PW91 run on wurtzite copper(I) chloride finished: hole effective mass (harmonic mean over directions) = 0.914 mₑ [lab value: CuCl (F-43m): hole mass = 2 m_e]
DFT-PBEsol run on AlB2-type scandium diboride, at 6 GPa (remark: without LO-TO splitting) finished: ω_max(Γ) = 794 cm-1